| crystal | space group | system | method | remark | result | measured |
|---|---|---|---|---|---|---|
| monoclinic Cu$_{2}$HgGeTeS$_{3}$ | No. 8 | - | a search for surface states (r2SCAN) | a learned potential puts a cut that couldn't be used 0.06 J/m² lower; a narrow gap among heavy atoms, without spin-orbit coupling | calculated extension of empty surface states into the gap from the conduction band edge 0.00 eV; calculated in-gap extent of occupied surface states above the bulk VBM 0.03 eV; calculated total extent of surface states into the band gap 0.03 eV | - |
| monoclinic Cu$_{2}$AlO$_{2}$(BO$_{3}$) | No. 14 | - | HSE06 | - | calculated minimum direct energy gap 3.90 eV; crystallographic density D$_{x}$ 4.91 g/cm³; ΔE vs. competing phases 30 meV/atom | - |
| trigonal Mg$_{2}$Ni$_{2}$Ta$_{2}$O$_{9}$(10$\bar{1}$1) slab | No. 165 | - | r2SCAN | - | specific surface energy 1.3 J/m² | - |
| tetragonal Sr$_{2}$HfSi$_{8}$O$_{20}$ | No. 97 | - | PBE0 | - | heat of formation -3.0 eV per atom | - |
| marcasite-type nickel diantimonide(101) slab | - | non-spin-polarized | r2SCAN | - | work function φ 4.8 eV | - |
| tetragonal MgNa₂SiTe₄ | I-4 | - | HSE06 | - | volume 35 A^3/atom | - |
| triclinic (NH$_{4}$)$_{3}$CsSn$_{4}$F$_{12}$ | No. 1 | - | a fit to the RPA's screening (on r2SCAN's bands) | - | range-separation parameter 1.24 Å⁻¹ | - |
| CdBeTe2 | Pmc21 | - | HSE06 | - | calculated electronic band gap 2.3 eV | - |
| trigonal Sc$_{2}$Ta$_{2}$W$_{3}$Re$_{2}$(11$\bar{2}$3) slab | No. 164 | - | r2SCAN+rVV10 | - | specific surface energy 3.1 J/m² | - |
| rhombohedral Ti$_{2}$V$_{2}$Mn$_{3}$Co | No. 166 | - | r2SCAN | - | heat of formation -0.2 eV per atom | - |
| tetragonal CaTe$_{2}$O$_{5}$(110) slab | No. 133 | - | r2SCAN | - | ionisation energy 6.8 eV | - |
| rhombohedral Na$_{2}$NiAl$_{10}$O$_{17}$ | No. 166 | - | r2SCAN | - | crystallographic density D$_{x}$ 3.52 g/cm³; ΔE vs. competing phases 12 meV/atom; cohesive energy of the solid 6.06 eV per atom | - |
| triclinic V$_{17}$S$_{32}$ | No. 1 | - | HSE06 | - | calculated electronic band gap 0.4 eV | - |
| monoclinic BiSbO$_{2}$S | No. 11 | - | r2SCAN+D4 | - | layer exfoliation energy 20.1 meV Å⁻² | - |
| monoclinic ordered Mg$_{0.5}$Zn$_{0.5}$GaAlTeSe$_{3}$ | No. 3 | - | r2SCAN+rVV10 | - | heat of formation -0.9 eV per atom | - |
| monoclinic GdBi$_{23}$TeSe$_{29}$S$_{6}$ | No. 8 | - | r2SCAN+rVV10 | - | K$_{0}$ 28 GPa | - |
| trigonal Bi$_{2}$Se$_{2}$S | No. 165 | - | rev-vdW-DF2 | - | crystallographic density D$_{x}$ 6.88 g/cm³; ΔE vs. competing phases 13 meV/atom | - |
| trigonal GeCl$_{2}$ (germanium dichloride) | No. 164 | - | r2SCAN+rVV10 | - | net magnetic moment μ 0.0 μB/atom | - |
| orthorhombic Ta$_{3}$O$_{7}$Br | No. 63 | - | r2SCAN | - | heat of formation -2.8 eV per atom | - |
| ZnS2 | Pa-3 | - | HSE06 | - | calculated minimum direct energy gap 2.94 eV; crystallographic density D$_{x}$ 4.06 g/cm³; ΔE vs. competing phases 158 meV/atom | - |
| monoclinic ZrAs$_{3}$ | No. 11 | - | r2SCAN+D4 | - | net magnetic moment μ 0.0 μB/atom | - |
| rhombohedral ScZrNbAl$_{3}$(11$\bar{2}$3) slab | No. 160 | - | r2SCAN | - | specific surface energy 1.8 J/m² | - |
| trigonal SiO$_{2}$ (silica) | No. 152 | (10$\bar{1}$1) surface | r2SCAN+rVV10 | - | specific surface energy 1.4 J/m² | surface energy = 0.5 J/m² (quartz, single crystal, (10-11) face) |
| TiVO4 | Pmma | - | r2SCAN+rVV10 | - | heat of formation -3.0 eV per atom | - |